DFT results

Q: What does HSE06 hybrid DFT give for orthorhombic iron disilicide (biaxial ε∥ = -3%, (100) plane)?
A: The longest distance from Si to its first shell of neighbours is 2.563 Å and the strain normal to the (100) plane is 1.649 %.

Q: What does r2SCAN meta-GGA give for orthorhombic NiSi2P3 (space group #44) (ε_[001] = -3%, uniaxial)?
A: The longest distance from Si to its first shell of neighbours is 2.264 Å and the mean transverse strain is 1.062 %.

Q: What does r2SCAN meta-GGA give for Ti3Si5Ge (space group C2) (-2.25% uniaxial strain along [100])?
A: The longest distance from Si to its first shell of neighbours is 2.817 Å and the mean transverse strain is 0.288 %.

Q: What does r2SCAN meta-GGA give for orthorhombic ZrNbSiGe (space group #47) (biaxial ε∥ = -1%, (100) plane)?
A: The longest distance from Si to its first shell of neighbours is 2.681 Å and the strain normal to the (100) plane is 0.892 %.

Q: What does r2SCAN meta-GGA give for monoclinic Sn2Si4GeC (space group #6) (at p = 1.5 GPa)?
A: The longest distance from Si to its first shell of neighbours is 2.617 Å and the change in volume is -1.727 %.

Task: estimate the r2SCAN meta-GGA result for Sc2MnCuSi4 (space group Amm2).
Answer: longest distance from Si to its first shell of neighbours 3.057 Å

Task: estimate the r2SCAN meta-GGA result for orthorhombic ordered Sn0.4Ge0.3Si0.3 (space group #44) (biaxial ε∥ = -3%, (001) plane).
Answer: longest distance from Si to its first shell of neighbours 2.565 Å and strain normal to the (001) plane 2.454 %

Q: What does r2SCAN meta-GGA give for Ba3Ge2Si2 (space group Immm) (at 1.5 GPa)?
A: The longest distance from Si to its first shell of neighbours is 2.468 Å and the change in volume is -3.363 %.

Task: estimate the r2SCAN meta-GGA result for monoclinic cobalt palladium nickel silicide (CoPdNi2Si4) (space group #6) (biaxial ε∥ = +1.5%, (001) plane).
Answer: longest distance from Si to its first shell of neighbours 2.811 Å and strain normal to the (001) plane -1.312 %

Q: What does r2SCAN meta-GGA give for monoclinic titanium platinum silicide (Ti3PtSi4) (space group #6) (ε_[001] = -0.75%, uniaxial)?
A: The longest distance from Si to its first shell of neighbours is 2.813 Å and the mean transverse strain is 0.237 %.

Q: What does r2SCAN meta-GGA give for monoclinic Ge6Si5C3 (space group #8) (ε_[001] = +2%, uniaxial)?
A: The longest distance from Si to its first shell of neighbours is 2.362 Å and the mean transverse strain is -0.508 %.

Q: What does r2SCAN meta-GGA give for monoclinic ordered Ge0.75Si0.25 (space group #11) (biaxial ε∥ = +1%, (001) plane)?
A: The longest distance from Si to its first shell of neighbours is 2.441 Å and the strain normal to the (001) plane is -0.371 %.